PBE gives neutral In on the Sb site (next to 3 Al and 1 In) in In2GaAl2Sb5 (space group Cm) (30-site supercell) a mean outward NN displacement Δr around the defect of -0.039 Å and a max. displacement of host atoms of 0.115 Å.
PBE gives the PtPd5Si3(010) surface (space group Amm2) (slab thickness = 11.2 Å) (remark: doubtful: the k-mesh, or the interpolation on it, may be too coarse) a density of states within about 0.2 eV of the Fermi energy of 0.290 states/eV per atom.
PBEsol predicts that a Te-on-I substitution in BaScO2I (space group C2/c) (1 in every 6 substituted) has a net spin magnetic moment per cell of 1 μ_B and a max. atomic spin moment ms of 0.553 μ_B.
PBE predicts that the Ga3PAsSb(11-20) surface (space group P3m1) (slab thickness = 6.2 Å) has a ⟨dNN⟩ of 2.462 Å, a slab thickness d between the centres of the outermost atoms of 5.001 Å and a shortest interatomic contact of 2.351 Å.
rVV10 gives the α-molybdenum disilicide(001) surface (slab thickness = 3.9 Å) a vacuum work function of 4.5 eV. Measurements on MoSi2 (I4/mmm) find a work function of 4.73 eV.
HSE06@PBE gives a (0001) film of Ga2O3 (about 9 Å thick, with In for the outermost Ga) a CBM depth below vacuum of 3.4 eV.
PBEsol gives the ZrSiC2(11-20) surface (space group P6_3mc) (slab thickness = 8.2 Å) (remark: doubtful: the cells may differ in a second way, such as a distortion that only some of them made, so their differences needn't come from the stated change) a specific surface energy of 1.2 J m-2.
MACE-MPA-0 (machine-learned potential) predicts that a neutral vanadium vacancy in AlVN2H (space group P-6m2) ((0001) biaxial strain ε = +2% (indexed on the ordered crystal's axes), 35 atoms per cell, elemental reference states) has a formation energy E_f of 4.3 eV.
r²SCAN predicts that Ga2Al3PSb4 (space group R3m) has a mean atomic volume of 27 Å³/atom.
r²SCAN predicts that diamond-cubic Ge (space group Fd-3m) has an isotropic aggregate VP of 5.234 km s⁻¹, an aggregate shear-wave velocity VS of 3.230 km s⁻¹ and an elastic Debye temperature θD of 373.8 K. Experiment gives it a longitudinal speed of sound of 5.41 km/s, a transverse speed of sound of 3.207 km/s (cubic, 0 K) and a Debye temperature of 378 K (diamond, 0 K).
PBEsol predicts that fluorite CdF2 (space group Fm-3m) has a CBM effective mass of 0.37 m_e. Experiment gives CdF2 (Fm-3m) an electron mass of 0.4 m_e.
rev-vdW-DF2 predicts that MnFeP2S6 (space group C2) has a net magnetic moment μ of 0.8 μ_B/atom.